Computed values

Task: estimate the r2SCAN meta-GGA result for Ti$_2$Fe$_2$Rh$_2$SiAl [P$\bar{4}$m2].
Answer: atomic volume 13 Å3/atom